Simulation summary

PBEsol+SOC predicts that LaAgPt2Al2 in Cccm (remark: doubtful) has a density of states within about 0.4 eV of the Fermi level of 0.559 states/eV per atom. HISS predicts that ScNb2Al in P4/mmm (remark: doubtful: the average over energy may be far from the value at the Fermi level itself, and can even change the other way) has a density of states within about 0.2 eV of the Fermi level of 0.483 states/eV per atom.